First-principles data

crystal  symmetry  theory  lowest optical phonon at the zone centre (negative if imaginary) [cm⁻¹]  mean lattice thermal conductivity at 300 K [W/(m K)]  lattice thermal conductivity across the c axis at 300 K [W/(m K)]  lattice thermal conductivity along the c axis at 300 K [W/(m K)]  mean lattice thermal conductivity at 300 K with a single isotope of each element [W/(m K)]
calcite-type GaBO3  R-3c  GGA-PBEsol  214.7  16.28  16.07  16.70  16.55